{"compound": "2×1-reconstructed Si(100) with both atoms of each dimer terminated by one Cl apiece", "system": "reaction PCl3 → PCl2* + Cl* (opening one of the surface's Si-Si bonds), A = 1.18 nm² per cell", "method": "r2SCAN+rVV10", "remark": "this method missed its lab check on barriers", "activation barrier (from the adsorbed state) [eV]": 2.25, "transition-state energy (relative to the separated reactants) [eV]": 1.96}
{"compound": "clean (100)-oriented TiN surface", "system": "reaction Mo(PhEt)2 → C16H19Mo* + H* (by C-H scission, on the surface's metal atoms; Mo(PhEt)2 = bis(ethylbenzene)molybdenum) at a full inhibitor layer of butylphosphonic acid (bound by BuPO3H2 → PC4H10O3* + ½ H2; 5.6 per nm²), less one molecule per cell,, A = 1.78 nm² per cell", "method": "optB88-vdW//r2SCAN+rVV10", "remark": "not checked against measurements; from a constrained structure, not a true saddle; its electronic state is in doubt", "activation barrier (from the adsorbed state) [eV]": 3.34}
{"compound": "hydroxylated (0001) surface of α-quartz SiO2 with 9.7 geminal Si-OH groups per nm²", "system": "etch step (*O)2SiF2 + CH2F2(g) → (*O)SiF3 + *OCH2F (CH2F2 breaking the Si-O back bond), simulation cell of 1.44 nm²", "method": "rev-vdW-DF2//r2SCAN+rVV10", "remark": "r2SCAN+rVV10 missed its lab check on barriers; a lower path may exist", "activation barrier (from the adsorbed state) [eV]": 2.99, "transition-state energy (relative to the separated reactants) [eV]": 2.66, "reverse barrier [eV]": 1.20}
{"compound": "BPSG oxide with atomic ratios B/Si = 3/14 and P/Si = 2/14 (simulation cell Si28B6P4O75)", "system": "reaction P-O + H2 → P-H + H-O of one molecule with one P-O bond, for the bond with the lowest-energy transition state found", "method": "r2SCAN on r2SCAN+rVV10 geometries", "remark": "barely checked against measurements; the glass is a bond-switching model; probably about 0.2 eV too low, to judge by coupled cluster on molecules; a higher saddle may lie on the way; the H passes by way of another atom", "activation barrier (from the molecule's lowest state beside the bond) [eV]": 1.04}
{"compound": "H-covered Ge(001)-2×1", "system": "reaction H* + H* → H2(g) (recombinative desorption; both atoms leave one Ge atom) with both atoms from the first of two neighbouring top atoms that aren't dimerised (GeH-H and SnH-H), A = 2.56 nm² per surface cell", "method": "HSE06-D3(BJ)//r2SCAN+rVV10", "remark": "r2SCAN+rVV10 missed its lab check on barriers", "activation barrier [eV]": 1.73, "reverse barrier (from the adsorbed products) [eV]": 0.85}
{"compound": "bare (-111) surface of monoclinic ZrO2", "system": "etch step *Zr + *OH + HBr(g) → *Zr-Br + H2O(g) (HBr turning OH into H2O; once the site has reacted with 1 HBr), surface area of 1.33 nm² per cell", "method": "r2SCAN+rVV10", "remark": "not checked against measurements", "activation barrier (from the adsorbed state) [eV]": 0.06, "transition-state energy (relative to the separated reactants) [eV]": -0.38, "reverse barrier (from the adsorbed products) [eV]": 0.49, "overall barrier (largest rise from any state to a later one, desorption included) [eV]": 0.54}
{"compound": "hydroxylated monoclinic HfO2(-111), with 2.3 terminal OH and 2.3 bridging OH per nm²", "system": "reaction O-MoF5* + H2O → O-MoF4(OH)* + HF (co-reactant's ligand exchange; following O-H* + MoF6 → O-MoF5* + HF; the grafted Mo is bonded to two O of the surface), 1.31 nm² cell", "method": "HSE06-D3(BJ)//r2SCAN+rVV10", "remark": "r2SCAN+rVV10 missed its lab check on barriers; a higher saddle may lie on the way; the barrier may be largely the molecule's release from another site; the reference surface relaxed to a lower form", "activation barrier (from the adsorbed state) [eV]": 2.00, "transition-state energy (relative to the separated reactants) [eV]": 0.60, "reverse barrier (from the adsorbed products) [eV]": 1.03}
{"compound": "pristine Ir(111) surface", "system": "etch step CCl4(g) → CCl (on 1 Ir) + Cl (on 1 Ir) + 2 Cl (each on 3 Ir) (CCl4 breaking its C-Cl bond), surface area of 1.02 nm² per cell", "method": "r2SCAN+rVV10", "remark": "not checked against measurements; a structure isn't fully relaxed", "activation barrier (from the adsorbed state) [eV]": 0.16, "transition-state energy (relative to the separated reactants) [eV]": -0.75, "reverse barrier [eV]": 3.24, "overall barrier (largest rise from any state to a later one) [eV]": 0.16}
{"compound": "pristine Mo(110)", "system": "reaction HfCp(OMe)3 → C8H13HfO3* + H* (by C-H scission; HfCp(OMe)3 = (cyclopentadienyl)trimethoxohafnium), A = 1.12 nm² per cell", "method": "optB88-vdW//r2SCAN+rVV10", "remark": "r2SCAN+rVV10 missed its lab check on barriers", "activation barrier (from the adsorbed state) [eV]": 0.70, "transition-state energy (relative to the separated reactants) [eV]": -2.30}
{"compound": "rutile TiO2(110) slab chlorinated to 2.6 terminal Cl and 2.6 bridging Cl per square nanometer", "system": "etch step *TiCl2 + *O + HF(g) + HF(g) → *TiCl2-F + *O-H + HF(g) (HF splitting its H-F bond over TiCl2 and O, with a second HF as the proton's relay), initial-state bond distances from one Ti at the site: 1.83, 1.84, 1.96 and 2.01 Å to O, 2.47 and 2.50 Å to Cl, surface cell of 1.15 nm²", "method": "RPBE//r2SCAN+rVV10", "remark": "not checked against measurements; a barrierless path may exist; a higher saddle may lie on the way; includes the strain of a crowded layer; sensitive to the slab's thickness; the barrier may be largely the molecule's release from another site; the saddle covers only a later part of the step", "activation barrier (from the adsorbed state) [eV]": 1.25, "transition-state energy (relative to the separated reactants) [eV]": 0.83}
{"compound": "amorphous Ta2O5 with 4.7 OH per nm², carrying the product of O-H* + Ru(dmbd)(CO)3 → O-Ru(CO)3(dmbd·H)*", "system": "reaction Ru(CO)3(dmbd·H)* + H2 → RuH(CO)3(dmbd·H)* + H* (with that H on an atom that held the fragment), A = 1.27 nm² per cell", "method": "ωB97M-V//r2SCAN+rVV10", "remark": "not checked against measurements; one patch of a glass that a learned potential made; the precursor's own reaction is doubtful; the saddle may be that of another motion; the slab has a lower form", "activation barrier (from the adsorbed state) [eV]": 0.87, "transition-state energy (relative to the separated reactants) [eV]": 0.74}
{"compound": "bare Cu(111)", "system": "reaction C4H9S* → C4H8 + SH* at a full inhibitor layer of butanethiol (bound by BuSH → C4H9S* + ½ H2; 6.1 per nm²), 1.48 nm² cell", "method": "RPBE//r2SCAN+rVV10", "remark": "r2SCAN+rVV10 missed its lab check on layers' densities and losses; a higher saddle may lie on the way; its electronic state is in doubt", "activation barrier [eV]": 2.37}
{"compound": "otherwise hydrogen-covered germanium (001)-(2×1) surface with a silicon top layer", "system": "reaction Cl* + H* → HCl(g) (recombinative desorption; both atoms leave one Si atom) with both atoms from the first of two neighbouring top atoms that aren't dimerised (SiH-Cl and SiH-H), A = 2.56 nm² per surface cell", "method": "RPBE//r2SCAN+rVV10", "remark": "r2SCAN+rVV10 missed its lab check on barriers", "activation barrier [eV]": 2.37, "reverse barrier (from the adsorbed products) [eV]": 0.57}
{"compound": "clean AlAs(110)", "system": "reaction Ga(CH3)3(g) → Ga(CH3)2* + CH3* (dissociative adsorption; Ga(CH3)2 goes to the As atom and CH3 to the Al atom) at two bonded surface atoms (bare Al and bare As), 1.36 nm² cell", "method": "r2SCAN+rVV10", "remark": "this method missed its lab check on barriers; a lower path may exist; no saddle was found", "activation barrier (from the start of the path) [eV]": 0.00}
{"compound": "Cu2O(100) with 5.6 bridging OH per 100 Å² (model for the native oxide on copper)", "system": "reaction Ru(PhEt)(Et-chd) → C16H21Ru* + H* (by C-H scission; Ru(PhEt)(Et-chd) = (1-ethyl-1,4-cyclohexadiene)(ethylbenzene)ruthenium), A = 1.43 nm² per cell", "method": "optB88-vdW//r2SCAN+rVV10", "remark": "r2SCAN+rVV10 missed its lab check on barriers; a lower path may exist; crowded by its periodic images", "activation barrier (from the adsorbed state) [eV]": 1.66, "transition-state energy (relative to the separated reactants) [eV]": 0.42}
{"compound": "pristine W(110) surface", "system": "reaction Hf(NMe2)4 → Hf(NMe2)3* + NMe2* (dissociative adsorption), A = 1.13 nm² per surface cell", "method": "RPBE//r2SCAN+rVV10", "remark": "r2SCAN+rVV10 missed its lab check on barriers", "activation barrier (from the adsorbed state) [eV]": 0.44, "transition-state energy (relative to the separated reactants) [eV]": 0.24, "reverse barrier [eV]": 0.05}
{"compound": "H-containing amorphous SiOCN (11 at.% H, simulated as Si40O40N18C10H14)", "system": "reaction Si-C + NH3 → Si-NH2 + H-C of one molecule with one Si-C bond, for the bond with the lowest-energy transition state found", "method": "r2SCAN on r2SCAN+rVV10 geometries", "remark": "barely checked against measurements; the glass is a bond-switching model; probably about 0.2 eV too low, to judge by coupled cluster on molecules; includes the molecule's move from another atom, where it may react more easily", "activation barrier (from the molecule's lowest state beside the bond) [eV]": 0.58}
{"compound": "GaN(0001):H", "system": "reaction In(CH3)3(g) + H* → In(CH3)2* + CH4(g) (exchange with a surface group; the molecule's C atom bonds to the surface group's H atom, and the rest of the molecule stays on the surface) at a surface Ga atom, H coverage of 3/4 monolayer, surface supercell of 1.05 nm²", "method": "RPBE//r2SCAN+rVV10", "remark": "not checked against measurements; other bonds change too", "activation barrier (from the start of the path) [eV]": 2.32, "transition-state energy (relative to the separated reactants) [eV]": 1.77}
{"compound": "amorphous HfF4", "system": "ligand transfer F* + Si(CH3)4 → CH3* + SiF(CH3)3, which hands CH3 to a top Hf atom (originally bonded to 6 F), 1.39 nm² cell", "method": "rev-vdW-DF2//r2SCAN+rVV10", "remark": "r2SCAN+rVV10 missed its lab check on barriers; one site of one small amorphous model; the barrier may be largely the molecule's release from another site", "activation barrier (from the adsorbed state) [eV]": 1.31, "transition-state energy (relative to the separated reactants) [eV]": 0.94, "reverse barrier (from the adsorbed products) [eV]": 1.02, "overall barrier (largest rise from any state to a later one, desorption included) [eV]": 1.31}
{"compound": "Re(0001) at a terrace loading of 1.0 Br/nm²", "system": "etch step *Re + *Br → ReBr(g) (the Re is an adatom, and takes Br from the terrace), surface area of 1.05 nm² per cell", "method": "r2SCAN+rVV10", "remark": "not checked against measurements", "activation barrier [eV]": 0.52, "reverse barrier (from an intermediate) [eV]": 0.15}
{"compound": "NiAl(110) at zero adsorbate coverage", "system": "etch step NF3(g) → F (on 1 Al) + 2 F (each on 2 Al) + N (on 2 Al and 2 Ni) (NF3 breaking its N-F bond), surface area of 0.92 nm² per cell", "method": "r2SCAN+rVV10", "remark": "not checked against measurements", "activation barrier (from the adsorbed state) [eV]": 0.21, "transition-state energy (relative to the separated reactants) [eV]": 0.06, "reverse barrier [eV]": 10.37, "overall barrier (largest rise from any state to a later one) [eV]": 0.21}
{"compound": "a-Si:H supercell of composition H12Si108 (hydrogen atomic fraction 10%)", "system": "reaction Si-Si + H2 → Si-H + H-Si of one molecule with one Si-Si bond, local geometry of one bond chosen for a low-lying saddle point: length 2.37 Å, target Si attached to 4 Si, departing Si attached to 4 Si at 84°, 121° and 131° relative to the bond", "method": "r2SCAN+rVV10", "remark": "barely checked against measurements; a learned potential made the glass; other bonds change too; probably about 0.2 eV too low, to judge by coupled cluster on molecules; the highest of 2 saddles; a higher saddle may lie on the way", "activation barrier (from the molecule's lowest state beside the bond) [eV]": 0.84}
{"compound": "amorphous Al2O3 with 7.2 OH per 100 Å² of surface", "system": "reaction C6H5O* + H* → phenol at a full inhibitor layer of phenol (bound by phenol + OH* → C6H5O* + H2O; 3.6 per nm²), A = 1.11 nm² per cell", "method": "r2SCAN+rVV10", "remark": "this method missed its lab check on layers' densities and losses; one patch of a glass that a learned potential made; the slab has a lower form", "activation barrier [eV]": 0.54, "reaction energy (to the adsorbed products) [eV]": 0.34, "reaction energy (to the separated products) [eV]": 1.21, "desorption energy of the gaseous product [eV]": 0.87}
{"compound": "bare wurtzite ZnO(10-10)", "system": "etch step CH3Cl(g) → CH3 (on 1 O) + Cl (on 2 Zn) (CH3Cl breaking its C-Cl bond), 1.34 nm² cell", "method": "rev-vdW-DF2//r2SCAN+rVV10", "remark": "not checked against measurements", "activation barrier (from the adsorbed state) [eV]": 1.16, "transition-state energy (relative to the separated reactants) [eV]": 0.51, "reverse barrier [eV]": 1.91}